compound & space group & system & functional & lowest optical phonon at the zone centre (negative if imaginary) [cm⁻¹] \\
\hline
LiBSe2 & #8 & - & DFT-PBEsol & 51.73 \\
ordered Sc0.5Al0.5N & #164 & (0001) plane strained biaxially by -0.75% & DFT-PBEsol & 127.0 \\
ZnGa2GeO6 & P-6m2 & - & MACE-MPA-0 (machine-learned potential) & 65.92 \\
CdCu3O4 & #221 & - & revPBE & 101.0 \\
BaAlSiH & P3m1 & -2.4% biaxial strain in the (0001) plane, other dimensions held & DFT-PBEsol & 152.5 \\
Pb2BeS2Se & #156 & - & DFT-PBEsol & -34.69 \\
BaNi2GeIn & #107 & - & PET-OMat-S (machine-learned potential) & -42.56 \\
Cd2AsCl & #156 & - & DFT-PBEsol & 25.00 \\